Crystal  Symmetry  System  Theory  Remark  Result  experiment
monoclinic Li3OPS3  Cm  -  HSE06  doubtful: it includes the strain energy of another functional's geometry  energy of mixing from Li3PO4 and Li3PS4 in the I-42m structure 40.60 meV/atom  -
hexagonal HfP4V6  P-6m2  neutral Va(P) center (9-fold site), 33-atom cell  r²SCAN+SOC  -  density of states within about 0.4 eV of the Fermi level 0.733 states/eV per atom  -
rutile tin dioxide  P42/mnm  Ge(O) center, 1 in 16  SCAN+rVV10  -  computed widest gap near the Fermi level 1.327 eV; computed gap between filled and empty levels 0.081 eV  undoped SnO2 (P42/mnm): band gap = 3.5 eV (approximate)
(100)-oriented tetragonal Fe3Pt surface  I4/mmm  7.3 Å film  HSE06  -  computed band gap 0.00 eV  -
orthorhombic AgAuBa2Mg4Si2  Amm2  -  MS-PBEl  -  energy of formation -0.40 eV/atom  -
Cs2GeBr5I  I4mm  -  r²SCAN  -  bulk modulus 11 GPa  -
(11-20)-oriented rhombohedral Au4CaIn2Mg surface  R-3m  11.9 Å film  PBEsol  -  surface energy 0.79 J/m2  -
orthorhombic AlAs3Ga3N  Pmm2  neutral Ga(Al) center, 32-atom cell, from the pure elements  mBEEF  doubtful: it includes the strain energy of another functional's geometry  defect formation energy 1.04 eV  -
Ta4GaTe3SeS4  R3m  -  r²SCAN+SOC  -  volume 23.9 Å³/atom  -
MoTe4W  -  Cr(W) center in a sheet, 1 in 6  r²SCAN  -  substitution energy 0.42 eV  -
(11-20)-oriented rhombohedral Cl2KTl surface  R3m  10.8 Å film  r²SCAN+SOC  doubtful: it includes the strain energy of another functional's geometry  surface energy 0.19 J/m2  -
SrMgCu2  P63/mmc  neutral Cu-on-Mg antisite, 32-atom cell  r²SCAN  -  density of states within about 0.4 eV of the Fermi level 0.439 states/eV per atom  -
orthorhombic Ag2S4SiZn  Fmm2  -  HLE17  -  computed band gap 2.18 eV  Ag2S4SiZn (Pc): optical gap = 3.28 eV
tetragonal BiLa14Mg  P4/mmm  neutral Mg(La) center (site 5 of 5), 32-atom cell  r²SCAN  doubtful: the cells may differ in a second way, such as a distortion that only some of them made, so their differences needn't come from the stated change  largest shift of a host atom 0.408 Å  -
monoclinic AgAs4Ba4Cu2Li  Cm  -  sX-LDA  -  computed band gap 0.49 eV  -
monoclinic Ge2Se3  C2/m  -  rev-vdW-DF2  -  volume 22.3 Å³/atom  -